First-principles data

Calculations on Co1 Nb1 Ta2 W6 (Amm2) with DFT-PBEsol yield a magnetic moment of 0.18 μB per atom. With DFT (r2SCAN), we obtain for Pr1 Rh1 Si1 (P4/nmm) (with the lattice vectors of PrCoSi) a density of states within about 0.2 eV of the Fermi level of 0.886 states/eV per atom, a spin polarisation near the Fermi level of 62.28 % and a largest spin moment on one atom of 2.062 μB. Calculations on H6 Mn1 Rb3 (Fm-3m) with DFT (r2SCAN) yield a density of states within about 0.2 eV of the Fermi level of 0.652 states/eV per atom, a spin polarisation near the Fermi level of -99.39 %, a shear modulus (Hill average) of 10.22 GPa, a Young's modulus (Hill average) of 27.05 GPa, an elastic constant C12 of 13.49 GPa and an elastic constant C44 of 6.89 GPa. Calculations on Ba2 Sn1 Te3 (C2/c) (at a pressure of 1.5 GPa) with DFT (r2SCAN) yield a hole mass (harmonic mean over directions) of 0.991 m_e. Calculations on V5Pd (C2/m) with DFT-PBEsol yield a density of states within about 0.2 eV of the Fermi level of 0.910 states/eV per atom, a shear modulus (Hill average) of 72.18 GPa, a Young's modulus (Hill average) of 194.2 GPa, a Poisson's ratio (Hill average) of 0.345, a longitudinal speed of sound in a polycrystal of 6.337 km/s and a transverse speed of sound in a polycrystal of 3.083 km/s. With AM05, we obtain for Al4 As5 Bi1 In2 (P3m1) (biaxial ε_∥ = -0.75%, (0001) plane) an energy relative to the unstrained cell of 1.205 meV/atom and a mean in-plane stress, positive in tension of -0.978 GPa. Calculations on RhNiZnGa (F-43m) (+3.6% biaxial strain in the (110) plane) with DFT (r2SCAN) yield a density of 9.421 g/cm³, a mean distance to the nearest neighbour of 2.498 Å, a shortest distance from Zn to its first shell of neighbours of 2.505 Å, a longest distance from Zn to its first shell of neighbours of 2.640 Å and a strain normal to the (110) plane of -3.597 %. Calculations on Co1 La1 P1 Si1 (P4/nmm) (with the lattice vectors of LaIrSiP) with DFT (r2SCAN) yield a transverse speed of sound in a polycrystal of 2.898 km/s and an elastic Debye temperature of 351.4 K. With PBEsol+DMFT, we obtain for Nb (Im-3m) (shear strain of +5.4% between the [110] and [001] directions) a theoretical band gap of 0.00 eV. When unstrained Nb (Im-3m) is measured, the band gap is 0 eV (a metal, no gap). Calculations on Co3 Fe1 Pt1 (P2_1/m) (biaxially strained by +1.5% in the (001) plane, cell otherwise fixed) with EAM (force field) yield an energy relative to the unstrained cell of 6.144 meV/atom and a mean in-plane stress, positive in tension of 5.435 GPa. With DFT-PBEsol, we obtain for Al8N2P4SbAs (Fmm2) a theoretical smallest direct gap of 0.261 eV. With DFT-PBEsol, we obtain for Mn3 S1 Sn1 Te3 (P3m1) a largest spin moment on one atom of 4.313 μB. Calculations on Se1 Si1 (Cmc2_1) with r2SCAN+rVV10 yield a volume of 24.4 Å³ per atom. With hybrid DFT (HSE06), we obtain for F5 Fe1 Rb2 (P4/mmm) (uniaxially strained by +3% along [001], zero transverse strain) a mean distance to the nearest neighbour of 2.208 Å, a shortest distance from F to its first shell of neighbours of 1.909 Å and a longest distance from F to its first shell of neighbours of 2.042 Å. Calculations on Ni2 Ti1 (Fd-3m) with vdW-DF-C09 yield a density of states within about 0.2 eV of the Fermi level of 1.284 states/eV per atom. Calculations on Na1 Sb1 Se1 Te1 (R3m) with DFT (r2SCAN) yield a formation energy of -0.63 eV per atom.